First-principles data

1. gaseous Nb(tBu)Cl4, name: (tert-butyl)tetrachloroniobium: binary-encounter-Bethe (BEB) theory on Hartree-Fock orbitals with an ωB97M-V threshold (remark: not checked against measurements) total electron impact ionisation cross-section at 70 eV 25.8 Å², total electron impact ionisation cross-section at 100 eV 25.1 Å², total electron impact ionisation cross-section at 200 eV 19.8 Å², total electron impact ionisation cross-section at 500 eV 11.5 Å², total electron impact ionisation cross-section at 1000 eV 6.98 Å²